Calculations on the (130) surface of BaCuScTe3 (space group Cmcm) (ending in Cu over Ba) with r²SCAN+rVV10 yield an outer atoms move out from slab middle (Cu) of -0.59 Å.
With r2SCAN meta-GGA, we obtain for a (100) slab of orthorhombic lanthanum lutetium oxide (terminated by 2 O, with LaO beneath) an outer atoms move out from slab middle (O) of -0.36 Å.
Calculations on interstitial H (H_i) in Sc2TeS2 (space group Immm) with r²SCAN+rVV10 with HSE06 band edges yield a transition level above valence band (+1/-1) of 1.22 eV and a transition level below conduction band (+1/-1) of 0.30 eV.
With r²SCAN with HSE06 band edges, we obtain for Ba on Y's site in Ba2YTaO6 (space group Fm-3m) (remark: further charges may be stable; The perfect crystal gains by a distortion that a defect or a carrier set off in another calculation, so it is probably unstable at 0 K, and these numbers are for the undistorted form) a unpaired electrons (charge +3) of 0.00, a unpaired electrons (charge 0) of 1 and a unpaired electrons (charge -1) of 0.00.